DFT results

1. a-InZnO (In:Zn = 2:1), In atom (with a share of the trapped electrons; neighbours O at 2.15, 2.25, 2.31 and 2.31 Å; nearest metal In at 2.77 Å; 2.65 Å from the defect) at interstitial H (charge -1; as a hydroxyl; nearest metals In at 2.5 Å, Zn at 2.5 Å, In at 2.6 Å, In at 2.7 Å and In at 3.0 Å): HSE06 ΔSCF on r²SCAN geometries (remark: not checked against measurements; a learned potential made the glass; it may ionize in a larger cell; metals trap two of the electrons, and in HSE06 such forms are almost never as stable as charge +1; without the cell's charged background, about 0.2 eV higher per unit of positive charge) ΔBE(In 3d) relative to the In mean in the defect-free film -0.13 eV
2. amorphous In2O3 (a-In2O3), In atom (with a share of the trapped electrons; neighbours O at 2.10, 2.18 and 2.26 Å; nearest metal In at 2.85 Å; 2.63 Å from the defect) at interstitial H (charge -1; as a hydroxyl; nearest metals In at 2.6 Å, In at 2.7 Å, In at 2.8 Å, In at 3.5 Å and In at 3.6 Å): LAK ΔSCF on r²SCAN geometries (remark: not checked against measurements; a learned potential made the glass; the structure isn't a minimum in HSE06; it may ionize in a larger cell; metals trap two of the electrons, and in HSE06 such forms are almost never as stable as charge +1; includes a lasting rearrangement of the glass; without the cell's charged background, about 0.2 eV higher per unit of positive charge) ΔBE(In 3d) relative to the In mean in the defect-free film -0.18 eV